- P_Si at the (110) twin boundary of MnP-type NiSi, one solute atom per 0.68 nm²: r2SCAN (remark: not checked against measurements) segregation energy from a substitutional site in bulk NiSi (negative if bound) (most stable site) -0.10 eV